Computed values

YRh6As4 (P-6m2) by r²SCAN -> E_form -0.8 eV/atom